Simulation summary

Ge, carbon–nitrogen complex (C_Ge–N_Ge), at the measured lattice, charge 0, spin 1/2, about C3v symmetry, nucleus: Ge with 4 Ge at 2.44 to 2.45 Å, 6.4 Å from the atom with the most spin, mean of 3 alike
functional: r2SCAN on HSE06 geometries
remark: the isotropic part lacks core polarization
isotropic ⁷³Ge hyperfine coupling a: -2.17 MHz
axial ⁷³Ge hyperfine coupling b (A∥ = a + 2b): -0.55 MHz